DFT results

Crystal  System  Method  Remark  ETS − EIS, with the reactants adsorbed separately as the initial state [eV]
reaction Rh(acac)(cod)* + O* → Rh(cod)* + CH3C(O)2CHC(CH3)O* on Rh(211) precovered with 7.9 O per nm²  1.78 nm² cell, acac: acetylacetonate, cod: 1,5-cyclooctadiene  rev-vdW-DF2  this method missed its lab check on clean surfaces' barriers; the surface itself rearranges; the layer rearranges into a higher form than its reference, and a lower one may exist; only an estimate, as no saddle converged  1.64
Al(CH₃)₃* + CuI* → Al(CH₃)₃I* + Cu* step on the (001) facet of the η2 phase of CuAl with Al/Cu termination, Miller indices referred to axes b < c < a  -  RPBE//rev-vdW-DF2  further bonds break past the saddle  1.53
the reaction Ni(CH3)Cl* + H* → NiCl* + CH4* on Al-terminated NiAl(100)  -  rev-vdW-DF2  this method missed its lab check  1.10
the reaction cyclo[C(CH(CH2)(CH3))CHCHC(CH3)CHCH]* + O* → cyclo[C(C(CH2)(CH3))CHCHC(CH3)CHCH]* + OH* on Ru(10-15)  -  r²SCAN+rVV10//rev-vdW-DF2  the same calculation in rev-vdW-DF2 missed its lab check; a lower path, on which other bonds change too, may exist  1.68
MoF₆ + Si → MoF₅ + SiF reaction with all species adsorbed on Mo(111)  -  r²SCAN+rVV10//rev-vdW-DF2  the same calculation in rev-vdW-DF2 missed its lab check; the path may rise further; only an estimate, as no saddle converged; the top lies below the separated reactants or products  -0.01
reaction Ni(acac)2* + H* → Ni(acac)* + Hacac* on Al-terminated Ni2Al3(10-11)  Hacac: acetylacetone (enol), acac: acetylacetonate  optB88-vdW//rev-vdW-DF2  the same calculation in rev-vdW-DF2 missed its lab check; a much lower path may exist; only an estimate, as no saddle converged  3.32
Ir(CH₂CHCH₂)(CO)₃ + O → Ir(CH₂CHCH)(CO)₃ + OH reaction with all species adsorbed on Ir(100)  -  RPBE//rev-vdW-DF2  -  1.30
the reaction Si2H6* + F* → SiH3SiH2* + HF* on Si-terminated tetragonal WSi2(112) precovered with 14.5 F per nm²  1.24 nm² cell  r²SCAN+rVV10//rev-vdW-DF2  the same calculation in rev-vdW-DF2 missed its lab check on clean surfaces' barriers; the surface itself rearranges; the layer rearranges into a lower form than its reference; the layer has a lower arrangement that the search missed; the layer rearranges into a higher form than its reference, and a lower one may exist; may include a further rebuilding of the surface  2.48